Calculated properties

At the B3LYP-D4/C-PCM level, transition state 2 of the Si(NH₂)₂(OH)-NHSiH₃ + OH⁻ reaction in water (Si-N cleavage, silicon nitride cluster model) (no further explicit waters, etchant at 1 mol/L, associative path; at this point: Si-N breaks and H transfer) shows a Si-N distance (bond to the leaving group) of 2.545 Å and a magnitude of the imaginary frequency of 195 cm-1.
According to B3LYP-D4/C-PCM, the fourth transition state in the aqueous cleavage of the Si-N bond of Si(NHSiH3)(NH2)2-NHSiH3 (a cluster model of silicon nitride) by water (3 further explicit waters, in pure water, associative path; at this point: Si-N breaks) has a Si-N distance (bond to the leaving group) of 2.399 Å and a magnitude of the imaginary frequency of 128 cm-1.
At the B3LYP-D4/C-PCM level, the sixth transition state in the aqueous cleavage of the Si-N bond of Si(NH2)2F-NHSiH3 (a cluster model of silicon nitride) by acetic acid (3 further explicit waters, etchant at 1 mol/L, associative path; at this point: H transfer) shows a Si-N distance (bond to the leaving group) of 1.962 Å and a magnitude of the imaginary frequency of 994 cm-1.
At the B3LYP-D4/C-PCM level, the sixth transition state in the aqueous cleavage of the Si-N bond of Si(NH2)3-NHSiH3 (a cluster model of silicon nitride) by two HF (3 further explicit waters, etchant at 1 mol/L, its parts already together, associative path; at this point: Si-N breaks) shows a Si-N distance (bond to the leaving group) of 2.606 Å and a magnitude of the imaginary frequency of 74 cm-1.
At the B3LYP-D4/C-PCM level, the third intermediate in the aqueous cleavage of the Si-N bond of Si(NH2)(OH)2-NHSiH3 (a cluster model of silicon nitride) by water (3 further explicit waters, in pure water, associative path; at this point: adduct) shows a Si-N distance (bond to the leaving group) of 2.111 Å.
According to B3LYP-D4/C-PCM, TS3 of the aqueous Si(NH₂)₂F-NHSiH₃ + H₂F₃⁻ reaction (Si–N cleavage, cluster model of SiN_x) (3 further explicit waters, etchant at 1 mol/L, associative path; at this point: Si-O forms) has a Si-N distance (bond to the leaving group) of 1.732 Å, a magnitude of the imaginary frequency of 101 cm-1, a Si-O distance (forming bond) of 2.640 Å and an angle between the forming bond and the bond to the leaving group of 83 degrees.
According to B3LYP-D4/C-PCM, the second transition state in the aqueous cleavage of the Si-N bond of Si(OH)2F-NHSiH3 (a cluster model of silicon nitride) by water (3 further explicit waters, in pure water, associative path; at this point: H transfer) has a Si-N distance (bond to the leaving group) of 1.730 Å and a magnitude of the imaginary frequency of 263 cm-1.
At the B3LYP-D4/C-PCM level, the first transition state in the aqueous cleavage of the Si-N bond of Si(NH2)(OH)2-NH2 (a cluster model of silicon nitride) by F⁻ (3 further explicit waters, etchant at 1 mol/L, associative path; at this point: Si-F forms) shows a Si-N distance (bond to the leaving group) of 1.732 Å, a magnitude of the imaginary frequency of 154 cm-1, a Si-F distance (forming bond) of 2.376 Å and an angle between the forming bond and the bond to the leaving group of 81 degrees.